Simulation summary

We ran r²SCAN+rVV10 on the reaction Bi(CH3)3(g) → Bi(CH3)2* + CH3* (dissociative adsorption; Bi(CH3)2 goes to the Sb atom and CH3 to the Ga atom) at two bonded surface atoms (bare Ga and bare Sb) on bare GaSb(110) (1.58 nm² simulation cell) and found that its new Bi-Sb bond length in the product is 2.93 angstrom and its new C-Ga bond length in the product is 1.97 angstrom.